DFT results

Ge2PtSe2Te2, sheet by DFT (PBEsol) → electron affinity 4.6 eV
(001)-oriented monoclinic Bi2Ir surface in C2/m, No. 12, 11.4 Å film by HISS → WF 4.1 eV
C49 titanium disilicide in Cmcm, No. 63, substitutional Ag impurity at the Si site (12-fold site), 1 in 20 by r2SCAN meta-GGA → density of states within about 0.4 eV of the Fermi energy 0.299 states/eV per atom
monoclinic AlCu7Co4 in Cm, No. 8, neutral Co monovacancy (next to 1 Al, 2 Co and 9 Cu), 36-atom cell, from the pure elements by PET-OMat-S (machine-learned potential) → E_form 0.8 eV
LiYbCu2P2 in P-3m1, (10-10) surface, 13.6 Å film by HSE06 hybrid DFT → calculated bandgap energy 0.0 eV
tetragonal CdNa2SiSe4 in I-42m, No. 121 by PET-MAD-S 1.6 (machine-learned potential) → average volume per atom 24 Å^3/atom
Cs3Bi3S3Te2Se in Cm by WC (remark: doubtful: it includes the strain energy of another functional's geometry) → energy relative to the composition-weighted average of CsBiSTe and CsBiSSe in their R3m forms 9.212 meV per atom
trigonal Nd2CN2O2 in P-3m1, No. 164 by mTASK → magnetization M 0.9 μB/atom
SrCa2LaRu in P4/mmm, neutral La vacancy, 30-atom cell, from the pure elements by PET-OMAD-S (machine-learned potential) → E_form 2.2 eV
monoclinic Si8C5Ge3 in Cm, No. 8, substitutional P impurity at the Ge site (site 1 of 3), 1 in 6 by HSE06 hybrid DFT → ΔE_sub -0.8 eV
MgSc2Al9 in P4/mmm, neutral Sc vacancy, 48-atom cell, from the pure elements by PET-MAD-S 1.6 (machine-learned potential) → E_form 2.6 eV
TiPt3Te8 in P-3m1, Sb substituting for Pt (site 1 of 2), 1 in 12 by r2SCAN meta-GGA → density of states within about 0.4 eV of the Fermi energy 0.432 states/eV per atom
tetragonal Pt5SiBi in P4/mmm, No. 123, neutral Bi antisite on the Pt site (11-fold site), 28-atom cell, from the pure elements by r2SCAN+SOC (remark: doubtful: it includes the strain energy of another functional's geometry) → E_form 2.4 eV
monoclinic TiGeO4 in Cm, No. 8, neutral Ti self-interstitial, 36-atom cell, from the pure elements by r2SCAN meta-GGA → E_form -0.5 eV
rhombohedral Ge5Si4C in R3m, No. 160 by DFT-LDA → density of states within about 0.2 eV of the Fermi energy 0.066 states/eV per atom
monoclinic GaInCdSe2Te2 in C2, No. 5, neutral Te monovacancy, 35-atom cell by LC-ωPBE+SOC → calculated widest band gap in the vicinity of the Fermi level 5.856 eV, calculated energy gap between occupied and unoccupied states 5.856 eV
orthorhombic Mo6Nb5Ta in Immm, No. 71 by vdW-DF3-opt1 (remark: doubtful: it includes the strain energy of another functional's geometry) → formation enthalpy -0.1 eV/atom
CuC2NH2Br, sheet by DFT-LDA → electron affinity 4.0 eV
triclinic AlIn5P3As3 in P1, No. 1, neutral P monovacancy (site 3 of 3), 24-atom cell, from the pure elements by r2SCAN meta-GGA → E_form 3.0 eV
triclinic W3Mg6O14N in P1, No. 1, far pair by DFT (PBEsol) → calculated energy gap between occupied and unoccupied states 0.857 eV
Sc5CuS8 in F-43m, neutral Sc vacancy (6-fold site), 28-atom cell by r2SCAN meta-GGA → mean outward relaxation of the nearest neighbours around the defect 0.082 Å, displacement d_max of the most displaced host atom 0.171 Å
tetragonal Ga3In2As3Sb2 in I-4m2, No. 119 by DFT (PBEsol) → calculated energy gap between occupied and unoccupied states 0.000 eV
(11-20)-oriented trigonal Cd2MgS2Te surface in P3m1, No. 156, 8.5 Å film by r2SCAN+D4+SOC (remark: doubtful: it includes the strain energy of another functional's geometry) → E_surf 0.4 J m⁻²
(010)-oriented orthorhombic ZnCd4S5 surface in Imm2, No. 44, 10.2 Å film by DFT (PBEsol) → E_surf 0.4 J m⁻²